Compound  Case  Theory  Remark  Al 2p3/2 binding energy shift relative to the substrate peak [eV]  Al 2p3/2 initial-state shift vs. the substrate line [eV]  Relaxation contribution to the Al 2p3/2 chemical shift with respect to the substrate peak [eV]
clean amorphous Al2O3 surface  surface Al atom (bonded to 5 O; 2.2 Å below the surface's top heavy atom)  r2SCAN ΔSCF on r2SCAN+rVV10 geometries  one small patch, and a learned potential made the glass  0.37  0.31  0.06